Computed values

Crystal & System & Method & Remark & Result \\
\hline
oxidation of the Ge–Sn bond in the GeSn cluster model Ge(OH)$_3$-SnH$_3$ by H$_2$O$_2$ in aqueous solution & stepwise oxidation mechanism, 3 additional explicit waters, etchant concentration 1 mol/L & ωB97M-V/SMD//B3LYP-D4 & this method missed its lab check; the change with temperature is unreliable; probably too high, as this functional overestimates saddles with a long O-O bond & maximum Gibbs energy rise from the reactants or any minimum to a later transition state at 80 °C 140.8 kJ/mol; log10 of the reaction rate per bond in 1/s from the Eyring equation at 80 °C with 1 M etchant -8.0 \\
gas-phase reaction Cr(hfac)3 + H2O → Cr(OH)(hfac)2 + Hhfac & hfac: hexafluoroacetylacetonato & r²SCAN-D4//PBE0-D3(BJ) & not checked against measurements & ΔrH(298 K) 147.7 kJ/mol \\
glassy InGaZnO$_4$ & Ga atom (with a share of the trapped electrons; neighbours O at 1.90, 1.92 and 1.94 Å; nearest metal Zn at 2.59 Å; 3.98 Å from the defect) at an O vacancy holding one H (charge -1; as H on metal; the missing O was bonded to 1 In, 2 Ga and 1 Zn; nearest metals Ga at 1.8 Å, Ga at 2.1 Å, In at 2.3 Å, Zn at 2.4 Å and In at 3.7 Å) & r2SCAN & a learned potential made the glass; metals trap two of the electrons, and in HSE06 such forms are almost never as stable as charge +1 & change in s-orbital occupation in the atomic sphere relative to the same atom in the defect-free structure 0.10 \\
gas-phase reaction InCl2(NHtBu) → InCl2 + NHtBu & - & a collision-limit estimate on ωB97M(2)//PBE0-D3(BJ) & not checked against measurements & log10 of the upper limit to the high-pressure-limit rate constant (s⁻¹) at 200 °C -10.8; log10 of the upper limit to the high-pressure-limit rate constant (s⁻¹) at 300 °C -5.5; log10 of the upper limit to the high-pressure-limit rate constant (s⁻¹) at 400 °C -1.7 \\
one In atom on free-standing graphene with a divacancy whose 4 rim atoms are replaced by N & at the transition state for passing through & r²SCAN+rVV10 & - & distance from the sheet's mid-plane 0.00 angstrom; Bader effective charge of In, positive for electron loss 1.72 e; m$_{Hirshfeld}$(In) 0.00 μB; net magnetic moment (spin) 0 μB; shortest In-N distance 2.02 angstrom; distortion energy of the sheet 1.19 eV \\
polar o-ZrO$_2$ with 6.25% of the cations replaced by Ge & stress-free, one Zr$_{30}$Ge$_2$O$_{64}$ SQS, monodomain, 1 = long axis, 3 = polarization direction with fluorite as the nonpolar reference & LDA & not checked against measurements & stress-form piezoelectric constant (e33) -1.94 C/m²; stress-form piezoelectric constant (e31) -1.70 C/m²; stress-form piezoelectric constant (e32) -1.99 C/m²; stress-form piezoelectric constant (e15) -0.26 C/m²; stress-form piezoelectric constant (e24) 1.04 C/m² \\
an O vacancy near the interface of amorphous SiO2 on amorphous InGaZnO4 & 6.3 Å into the amorphous InGaZnO4 from interface 2, total charge 0, reaction: the O vacancy + H2 → 2 H on its cations & r²SCAN+rVV10 & one path at one site in one model; not checked against measurements & energy of the transition state with respect to the neutral site plus free H$_2$ 1.15 eV \\
amorphous indium gallium zinc oxide with an atomic ratio of In:Ga:Zn = 1:1:2 & O atom (neighbours Ga at 1.92 Å (which has 4 O), Zn at 1.97 Å (4 O), Zn at 1.99 Å (4 O), Zn at 2.05 Å (4 O); 2.48 Å from the defect) at an O vacancy (charge +2; the missing O was bonded to 1 In and 3 Zn; nearest metals Zn at 2.0 Å, Zn at 2.0 Å, Zn at 2.3 Å, In at 2.4 Å and In at 3.3 Å) & r2SCAN & such values missed their lab check; a learned potential made the glass; includes a lasting rearrangement of the glass & nuclear quadrupole coupling constant C_Q of ¹⁷O 2.09 MHz; η (EFG) 0.82 \\